Simulation summary

1. TlBiF4 (P21/m): DFT-r2SCAN average Tl Bader charge 0.86 e, average Bi Bader charge 2.28 e, average F Bader charge -0.78 e
2. LaFe2Al5 (Immm): DFT-r2SCAN average La Bader charge 1.39 e, average Fe Bader charge -3.07 e, average Al Bader charge 0.95 e
3. tetragonal Li2YNpF8 (lithium yttrium neptunium fluoride) (I-4, tetragonal): r2SCAN+U average Li Bader charge 0.92 e, average Y Bader charge 2.41 e, average Np Bader charge 2.38 e, average F Bader charge -0.83 e
4. orthorhombic lead bromide chloride (Pnma, orthorhombic): r2SCAN+rVV10 average Pb Bader charge 1.31 e, average Br Bader charge -0.63 e, average Cl Bader charge -0.68 e
5. monoclinic Ba3Ga10GeO20 (C2/m, monoclinic): DFT-r2SCAN average Ba Bader charge 1.65 e, average Ga Bader charge 1.95 e, average Ge Bader charge 2.53 e, average O Bader charge -1.35 e
6. Pm2TeS2 (P-3m1): r2SCAN+rVV10 average Pm Bader charge 1.91 e, average Te Bader charge -1.26 e, average S Bader charge -1.28 e
7. tetragonal La3Pd2Cu intermetallic (P4/mmm, tetragonal): DFT-r2SCAN average La Bader charge 1.33 e, average Pd Bader charge -1.41 e, average Cu Bader charge -1.18 e
8. triclinic Ca4Zn3FeSi8O24 (P1, triclinic): r2SCAN+U average Ca Bader charge 1.64 e, average Zn Bader charge 1.43 e, average Fe Bader charge 1.52 e, average Si Bader charge 3.32 e, average O Bader charge -1.62 e